We ran r2SCAN+D3(BJ) on hexagonal GaS (uniaxial ε_[0001] = -2.25%, ε⊥ = 0) and found that its energy relative to the unstrained cell is 1.429 meV/atom and its uniaxial stress, positive in tension is -0.812 GPa. When V2TaC2 in R-3m, No. 166 is calculated with r²SCAN, the formation energy is -0.64 eV per atom. When zinc-blende PbSe is calculated with r²SCAN, the highest zone-centre vibration of the computed cell is 136.8 cm⁻¹. When AlBP2 in R3m, No. 160 is calculated with HSE06, the computed band gap is 1.36 eV. When MoCs2F5 in P4/mmm, No. 123 is calculated with GGA-PBEsol (remark: not the ground state), the largest spin moment on one atom is 1.865 μB. When SrCdNBr in R-3m is calculated with GGA-PBEsol, the shear modulus (Hill average) is 25.37 GPa, the Young's modulus (Hill average) is 67.10 GPa, the elastic constant C11 is 111.6 GPa, the elastic constant C12 is 45.73 GPa and the elastic constant C13 is 37.35 GPa. When Al2Ru in Fddd, No. 70 (+0.5% (100) biaxial strain) is calculated with r²SCAN (remark: without LO-TO splitting), the highest zone-center phonon is 472 cm⁻¹. When Ge3SeS5 in P3m1 is calculated with r2SCAN+D3(BJ), the density is 4.170 g/cm³, the mean distance to the nearest neighbour is 2.423 Å, the lattice constant a is 3.439 Å, the lattice constant c is 17.77 Å and the mean distance from the Ge site to its 6 nearest neighbours is 2.428 Å. We ran r²SCAN on ordered In0.4Al0.6As in I-4m2, No. 119 and found that its lowest optical phonon at the zone centre (negative if imaginary) is 48.47 cm⁻¹, its mean electronic relative permittivity is 9.568 and its long-wavelength refractive index (mean over directions) is 3.093. We ran GGA-PBEsol on zircon-type VScO4 in I41/amd, No. 141 (external pressure of 4 GPa) and found that its lowest optical phonon at the zone centre (negative if imaginary) is 76.48 cm⁻¹. We ran r2SCAN+D4 on InGaCdO4 in Imma (on the lattice of InGaZnO4) and found that its computed smallest direct gap is 2.147 eV. We ran GGA-PBEsol on Cd2HgSSe2 in P3m1, No. 156 and found that its lowest optical phonon at the zone centre (negative if imaginary) is 23.82 cm⁻¹. When Au2MgCaBa in I-4m2, No. 119 is calculated with PET-OMAD-S (machine-learned potential), the elastic constant C44 is 13.38 GPa, the Poisson's ratio (Hill average) is 0.350, the longitudinal speed of sound in a polycrystal is 2.898 km/s, the transverse speed of sound in a polycrystal is 1.394 km/s and the elastic Debye temperature is 155.2 K. We ran LDA on MgSbO2F in P21/m, No. 11 (+1% [001] uniaxial strain) and found that its energy relative to the unstrained cell is 0.317 meV/atom and its uniaxial stress, positive in tension is 0.915 GPa. We ran GGA-PBEsol on RbLi2SbBr6 in R-3 (+1.6% biaxial strain in the (0001) plane) and found that its computed band gap is 2.85 eV. We ran HSE06 on NaLi4NBr2 in R-3m and found that its electron effective mass is 0.34 electron masses. When SnMgBr6 in R-3, No. 148 is calculated with SevenNet-0 (machine-learned potential), the volume is 30.8 Å³ per atom. When fluorite-type CoSi2 (+2% (111) biaxial strain) is calculated with LDA (VWN), the density of states within about 0.2 eV of the Fermi level is 0.359 states/eV per atom and the mean Fermi velocity is 7.169 10⁵ m/s. We ran r2SCAN+D3(BJ)-ATM on ScLiTe2 in P-3m1, No. 164 and found that its static dielectric constant is 20.1. When Mo3TaTi2 in Cmmm, No. 65 (+1% [100] uniaxial strain) is calculated with r2SCAN+SOC, the volume is 16.1 Å³ per atom. We ran r²SCAN on K2I3Br in C2/m (remark: doubtful) and found that its hole mass (harmonic mean over directions) is 3.719 m_e. When AuTa in Cmme, No. 67 (external pressure of 10 GPa) is calculated with HSE06, the computed band gap is 0.00 eV. When Be2GeSiP4 in I-4 is calculated with GGA-PBEsol, the volume is 16.9 Å³ per atom. We ran GGA-PBEsol on MoIr2CuAl4 in P4mm (remark: without LO-TO splitting) and found that its highest zone-center phonon is 427 cm⁻¹.